porous carbon-doped oxide (SiCOH) with a methyl-to-silicon ratio of 2:3 (Si27C18O45H54 supercell), one Ar atom, single-cell bottleneck, center-to-nearest-atom distance 2.52 Å in the pristine glass, closest approach 2.83 Å between Ar and H by PBE0-D3(BJ) on r2SCAN+rVV10 geometries (remark: not checked against measurements; the glass is a bond-switching model) => percolation barrier for permeation through the glass, measured from the free gas -0.09 eV, migration barrier from the lowest-energy site to the highest saddle point on the most favorable path through the glass 0.10 eV
monoclinic HfO2, H_i defect, charge 0, spin 1/2, about C1 symmetry, nucleus: O with 3 Hf at 2.04 to 2.14 Å and 1 H at 2.20 Å, 2.2 Å from the atom with the most spin by DD-PBE0 on HSE06 geometries (remark: this charge is never the stable one; the sign means little, as η is near 1) => ¹⁷O nuclear quadrupole coupling e²Qq/h -0.64 MHz
one Zn atom on a free-standing graphene monolayer with a divacancy and 4 substitutional O at its rim, adatom at its binding site by r2SCAN+rVV10 => Bader partial charge of zinc 0.04 e, Hirshfeld moment on Zn 0.00 μ_B, total spin magnetic moment 0 μ_B, shortest Zn–O distance d_min 3.42 Å
HfZrO4 [Pc], F on O's site next to a vacancy of O, polar orthorhombic phase, Hf and Zr in alternate (001) planes, charge 0, spin 1/2, on the O site with 2 Hf and 1 Zr at a mean 2.11 Å and the O site with 2 Hf and 2 Zr at a mean 2.19 Å, about C1 symmetry, nucleus: Zr with 6 O at 2.07 to 2.25 Å, with the most spin by HSE => spin density integrated over the atom's Voronoi cell 0.200 electrons, site-projected net spin of s character (PAW sphere) 0.014 electrons, site-projected net spin of p character (PAW sphere) 0.002 electrons, d-orbital spin population in the atom's PAW sphere 0.121 electrons, f-electron spin density integrated over the atomic PAW sphere 0.001 electrons